{"formula": "Hf5NbRu6(001)", "sg": "Immm", "case": "13.6 Å film", "xc": "DFT-HSE06", "calculated band gap [eV]": 0.00}
{"formula": "NiAuSnBi", "sg": "P3m1", "case": "(11-20) surface, 6.3 Å film", "xc": "DFT-HSE06", "calculated band gap [eV]": 0.00}
{"formula": "Ti3Pd3Ge2Si", "case": "(10-10) surface slab, about 11 Å thick (on the ordered crystal's own axes)", "xc": "DFT-HSE06", "calculated band gap [eV]": 0.00}
{"formula": "Y2Sc2Ge2N", "sg": "I4/mmm", "xc": "DFT-HSE06", "calculated band gap [eV]": 0.00}